Simulation summary

1. complex between the products HfH2(CH3O)2 and CH3OH of the gas-phase HfH(CH3O)3 + H2 protolysis, S = 0: PW6B95-D3(BJ)//ωB97X-D3(BJ) (remark: not checked against measurements) H(298 K) − ΣH(free reactants, 298 K) 114.0 kJ mol⁻¹
2. amorphous hydrogenated silicon with 10 at.% hydrogen content (simulated as H12Si108), one CH4 molecule, at one cell's bottleneck, in a ring of 10 Si atoms, centred 2.05 Å from the nearest atom of the undisturbed glass, closest contact H to Si 1.78 Å: r2SCAN+rVV10 (remark: a learned potential made the glass; bonds of the glass change; a lower path may be missing) length of the jump through the saddle point 1.8 Å, max. net displacement of a matrix atom in the diffusion jump 1.5 Å, migration energy E_m for that individual jump from its shallower side, computed with coarser settings 0.27 eV, saddle-point energy of that single hop relative to its lower-energy endpoint (lower-precision settings) 1.75 eV
3. WO3 in the amorphous state, reaction W-O + HBr → W-Br + H-O of one molecule with one W-O bond, site selected as typical, W–O distance 1.91 Å, first shell of 5 O for the attacked W and 2 W for the leaving O, W–O–W = 108°: r2SCAN on r2SCAN+rVV10 geometries (remark: barely checked against measurements; a learned potential made the glass; its cells are open ones, with large voids; probably about 0.2 eV too low, to judge by coupled cluster on molecules; the search is unsure in glasses with a metal; the attacked bond doesn't fully break) ΔE‡ (relative to the separated gas molecule and glass) 0.46 eV, barrier to reaction from the molecule's energetically most favourable state beside the bond 0.78 eV
4. Si vacancy with added 2 H near the interface of pseudomorphic Si0.75Ge0.25 on Si(001), 3.4 Å deep in Si0.75Ge0.25, measured from interface 1: r2SCAN (remark: one site in one model; one charge is only metastable; the same calculation in HSE06 missed its lab check) ε(-1/-2) − E_VBM, Si0.75Ge0.25 0.81 eV
5. hydroxylated monoclinic ZrO2(-111), with 4.5 bridging OH per nm², Ru atom (bonded to 8 C) of intact adsorbed RuCpEt(CO)2, coverage 0.75 per nm²: PBEsol ΔSCF on r2SCAN+rVV10 geometries (remark: its lab check passed, but had no case like this; its calibration, in a metal, may not carry over; less sure for a transition metal in a compound) Ru 3d5/2 binding energy (referenced to the vacuum level of the adsorbate-free surface, calibrated to one measured line) 286.83 eV
6. dissociation of adsorbed CH3CH(CH3)CH3 into CH3C(CH3)CH3* and H* on Al-terminated NiAl(100): harmonic transition-state theory on optB88-vdW//rev-vdW-DF2 (remark: the same calculation in rev-vdW-DF2 missed its lab check on barriers) base-10 logarithm of the forward reaction rate constant in s⁻¹ at 200 °C 0.1, base-10 logarithm of the forward reaction rate constant in s⁻¹ at 300 °C 2.2, base-10 logarithm of the forward reaction rate constant in s⁻¹ at 400 °C 3.7, log10 of the backward rate constant in site⁻¹ s⁻¹ at 300 °C and unit coverages -1.9, log10 of the reaction probability per gas-surface collision at 300 °C -9.2
7. outward diffusion of C at the Al-terminated Al3Ta(110) surface, 1.4 C atoms/nm², from its most stable site up to 2.15 Å deep to that on the surface: RPBE + harmonic transition-state theory on rescaled rev-vdW-DF2 geometries and vibrations (remark: not checked against measurements) decimal logarithm of the rate constant k in reciprocal seconds at 200 °C -6.1, decimal logarithm of the rate constant k in reciprocal seconds at 300 °C -2.7, decimal logarithm of the rate constant k in reciprocal seconds at 400 °C -0.4
8. (111) face of bare gold, ordered monolayer of the sulfonic acid C18H38O3S (R-SO3H → RSO3* + ½ H2, R = octadecyl), Γ = 4.58 molecules nm⁻², 1/cell: optB88-vdW on rev-vdW-DF2 geometries (remark: not checked against measurements; noisy by about 0.05 eV; without the herringbone reconstruction) work function of the surface without the monolayer 5.46 eV
9. hexagonal niobium mononitride (P-6m2), Ga diffusion by exchange with a vacancy, Nb-site substitutional–vacancy pair, vacancy also on the Nb site: r2SCAN Bader charge on Ga in the most stable configuration 1.35 e, m_Ga, lowest-energy state 0.03 μB, relaxation volume in the lowest-energy state -2.5 Å3, d_min(Ga-N) in the lowest-energy configuration 1.90 Å
10. CH3OH* → CH3O* + H* on EtCp-precovered Ir(211) (1.6 EtCp/nm²), 1.82 nm² surface supercell: r2SCAN+rVV10//rev-vdW-DF2 (remark: not checked against measurements) reaction energy relative to isolated adsorbed species, without coadsorbate interactions -0.95 eV
11. gaseous InMe2Cl, name: chlorodimethylindium: binary-encounter-Bethe (BEB) theory on G0W0 levels//ωB97X-D3(BJ) (remark: not checked against measurements) peak position of the electron-impact ionization cross section 71 eV
12. Mg6 cluster adsorbed on clean InP(110), most stable cluster geometry obtained, surface reaction not included: PBEsol (remark: the same calculation in r2SCAN+rVV10 missed its lab check; a larger cell may hold a lower, longer shape; the flat form isn't level) formation energy per atom relative to the bulk metal 0.04 eV, cohesive energy per atom of the adsorbed cluster, including its bonding to the surface, vs. free atoms (positive = bound) 1.68 eV, fragmentation energy, N → 3 + 3 atoms, both fragments adsorbed -0.06 eV
13. Zn in place of one Al atom 2.1 Å below the Al/Ru-terminated RuAl(110) surface: rev-vdW-DF2 (remark: this method missed its lab check on pure metals) substitution energy of Zn for Al relative to bulk Zn and bulk Al 1.63 eV, segregation energy E_seg with respect to the same type of site at a depth of 4.2 Å (negative if this site is favoured) 0.00 eV
14. amorphous oxide with a metal composition of In:Ga:Zn = 2:3:1, O atom (bonded to 1 In and 2 Ga at 1.88 to 2.15 Å), melt-quench model no. 3, without defects: HSE06 on r2SCAN geometries (remark: such values missed their lab check; a learned potential made the glass) ¹⁷O quadrupole coupling constant (C_Q) 5.92 MHz
15. amorphous oxide with a metal composition of In:Ga:Zn = 1:4:1, Ga atom (bonded to 4 O; 2.85 Å from the defect) at interstitial H (charge -1; as H on metal; nearest metals In at 1.9 Å, Ga at 1.9 Å, Zn at 2.6 Å, Ga at 2.8 Å and Zn at 3.1 Å): r2SCAN (remark: not checked against measurements; a learned potential made the glass; usually not the lowest form at this charge; includes a lasting rearrangement of the glass; without the cell's charged background, about 0.2 eV higher per unit of positive charge; with the core hole its sign may differ) Ga 1s binding energy shift in the initial-state approximation, relative to the Ga mean in the pristine film -0.04 eV, Ga 1s binding energy shift in the initial-state approximation, relative to the same atom without the defect -0.02 eV
16. interstitial O at the Σ17 (1 -5 5)/(-7 -1 1) asymmetric grain boundary (61.9°) in fluorite CoSi2, site ranked 2 of 77 by stability with a machine-learned interatomic potential (1 = most stable), 0.99 solute atoms/nm²: PBEsol (remark: not checked against measurements; may depend on the cell's size) ΔE_seg relative to the lowest-energy bulk site in CoSi2 (negative values favor segregation) -1.04 eV
17. Si4O5N2/Si(001) stack, Si atom (bonded to 1 O at 1.62 Å, 2 N at 1.70 to 1.77 Å and 1 S at 2.12 Å; bonded to the added S; 3.6 Å into the amorphous Si4O5N2 from the interface) at an N dangling bond (backed by two Si) with S in place of the N (charge 0; 4.0 Å into the amorphous Si4O5N2 from the interface) in a stack: PBEsol ΔSCF on HSE06 geometries (remark: atoms' shifts narrowly missed their lab check; one small model of the interface; the frozen core made Si's shifts 12% too large in test molecules; includes this model's interface dipole) silicon 2p core-electron binding energy relative to its average inside the Si with the defect absent 2.59 eV, Si 2p ΔBE (initial-state part, ref. mean BE inside the Si without the defect) 1.15 eV, screening contribution to the Si 2p binding-energy shift with respect to the average inside the silicon without the defect 1.44 eV
18. gas-phase dissociation ScCp2(SH) → ScCp2 + SH: r2SCAN-D4//ωB97X-D3(BJ) (remark: not checked against measurements) BDE(0 K) 3.83 eV
19. subsurface interstitial H under the Ni/Si-terminated NiSi(010) surface, axes b < a < c, the most weakly bound atom of an adsorbed layer of 10.4 H atoms/nm² (6 per cell), with the others left on the surface, most stable site 2.15 to 4.3 Å deep: rev-vdW-DF2 (remark: this method missed its lab check on pure metals) energy relative to adsorbed H 1.02 eV
20. clean (0001) surface of ruthenium, band of the antisymmetric In-C stretch of CH3 bonded to In (one mode per cell) at the reacting site after the step InMe3 → InMe2* + Me*, 1.0 nm² supercell: PBEsol (remark: the product may have lower forms) average length of the stretching bonds 2.181 Å
21. a-Ga-Zn-O (cation ratio Ga:Zn = 5:1), O atom (bonded to 4 Ga at 1.89 to 2.04 Å), melt-quench model no. 8, without defects: r2SCAN (remark: such values missed their lab check; a learned potential made the glass) ¹⁷O quadrupole coupling constant (C_Q) 1.64 MHz, η (EFG) 0.59
22. gas-phase RhH2Cl···AlH3 adduct formed prior to ligand exchange to RhH3 and AlH2Cl, S = 0: ωB97X-D3(BJ) r(Rh–Cl) of the scissile bond 2.24 Å, bond order (Mayer) of the Rh–Cl bond broken on going from reactants to products 0.93, r(Al–H) of the scissile bond 1.78 Å, bond order (Mayer) of the Al–H bond broken on going from reactants to products 0.39, d(Rh–H) for the bond formed by the reaction 1.65 Å, Rh–H Mayer BO (bond made in the reaction) 0.55
23. cubic ordered Ga0.25Al0.75P (P-43m), Ta_Al, atomically ordered alloy, each species in equilibrium with its pure elemental phase: r2SCAN with HSE06 band edges (remark: not checked against measurements) midgap formation energy 2.42 eV, q minimizing the formation energy E_f(q) at E_F = E_g/2 above the VBM 1 e
24. clean (111) surface of copper, O atom (bonded to C; O-C 1.14 Å; one of 2 alike) of intact adsorbed Co2(CO)8, at a coverage of 1.14/nm²: r2SCAN ΔSCF on r2SCAN+rVV10 geometries (remark: not checked against measurements; at best metastable, as a reacted form is lower) initial-state part of the O 1s shift (relative to O bonded to C in gaseous Co2(CO)8, a mean over 6 such atoms, after adding the adsorbate-free surface's work function) 0.02 eV